At the SCAN level, trigonal AlSiO<sub>3</sub> in P-31m (uniaxial [1-100] strain of -1%) (remark: doubtful) shows an electron effective mass of 2.42 m_0.
At the r2SCAN+rVV10 level, trigonal InSnGaF<sub>6</sub> (indium tin gallium fluoride) in P3 shows an electron effective mass of 0.65 m_0.
According to HSE06, BaSrGa2F10 in C2 has an electron effective mass of 0.56 m_0.
At the GLLB-SC level, rhombohedral HfSeH<sub>2</sub> in R3m shows an electron effective mass of 0.34 m_0.
At the r2SCAN level, rhombohedral Al<sub>4</sub>B<sub>3</sub>P<sub>3</sub>As<sub>4</sub> in R3m (uniaxial [0001] strain of +1.5%) shows an electron effective mass of 0.32 m_0.
According to rVV10, triclinic C<sub>30</sub>H<sub>12</sub>O<sub>4</sub> in P-1 (at a pressure of 2 GPa) (remark: doubtful) has an electron effective mass of 2.47 m_0.
According to PBEsol, hexagonal SbF<sub>3</sub> (antimony trifluoride) in P6<sub>3</sub>/mmc has an electron effective mass of 4.01 m_0.
At the r2SCAN+rVV10 level, monoclinic C<sub>10</sub>H<sub>2</sub>Cl<sub>2</sub>O<sub>2</sub>S<sub>2</sub> in C2/c shows an electron effective mass of 3.66 m_0.
According to r2SCAN, Zn5HgSSe5 in R3 has an electron effective mass of 0.12 m_0.
According to HISS+SOC, the potassium zinc iodide KZn2I5 in C2 has an electron effective mass of 0.36 m_0.
At the r2SCAN+D3(BJ) level, monoclinic C<sub>5</sub>H<sub>8</sub>NO<sub>3</sub>PS in P2<sub>1</sub>/c (at a pressure of 1.5 GPa) (remark: doubtful: two programs disagree under rVV10) shows an electron effective mass of 6.92 m_0.
According to PBEsol, Cs3Nb2S11 in C2/c (remark: doubtful: the differences between the cells may be largely numerical noise or rounding) has an electron effective mass of 4.15 m_0.
According to r2SCAN, monoclinic Cu<sub>6</sub>V<sub>2</sub>S<sub>4</sub>TeSe<sub>3</sub> in Cm (-0.5% equibiaxial strain in (001)) (remark: doubtful) has an electron effective mass of 1.61 m_0.
According to AM05, tetragonal Hf<sub>3</sub>SiO<sub>8</sub> in I-42m has an electron effective mass of 1.44 m_0.
At the PBEsol level, monoclinic Si<sub>3</sub>CS<sub>8</sub> in C2 shows an electron effective mass of 0.92 m_0.
At the LDA level, orthorhombic KAuS<sub>2</sub> (potassium gold sulfide) in Cmcm (using the RbAuS<sub>2</sub> cell parameters) shows an electron effective mass of 0.53 m_0.
According to HISS, orthorhombic SrPtH<sub>4</sub> (strontium platinum hydride) in Immm (+1.12% shear, axes [001] and [100]) has an electron effective mass of 0.30 m_0.
At the vdW-DF-C09 level, monoclinic Ag<sub>5</sub>Se<sub>2</sub>Cl in C2/m (+1.6% equibiaxial strain in (001)) shows an electron effective mass of 0.21 m_0.
At the TASK level, trigonal W<sub>2</sub>MoSe<sub>4</sub>Te<sub>2</sub> in P3m1 ((0001) biaxial strain, ε<sub>∥</sub> = +1.5%, ε<sub>⊥</sub> = 0) shows an electron effective mass of 0.42 m_0.
According to PBEsol, tetragonal SrCu<sub>2</sub>O<sub>2</sub> (strontium copper oxide) in I4<sub>1</sub>/amd has an electron effective mass of 0.30 m_0.
At the TASK level, monoclinic Nb<sub>3</sub>VS<sub>10</sub> (niobium vanadium sulfide) in Pm (remark: doubtful) shows an electron effective mass of 1.29 m_0.
At the TPSS level, orthorhombic InB<sub>3</sub>N<sub>4</sub> in Amm2 (+1.5% equibiaxial strain in (010)) (remark: doubtful) shows an electron effective mass of 0.32 m_0.
At the r2SCAN level, rhombohedral RbKCl<sub>2</sub>F<sub>12</sub> in R-3 (remark: doubtful) shows an electron effective mass of 3.52 m_0.
According to r2SCAN, rhombohedral In<sub>2</sub>Al<sub>3</sub>BN<sub>6</sub> in R3 has an electron effective mass of 0.29 m_0.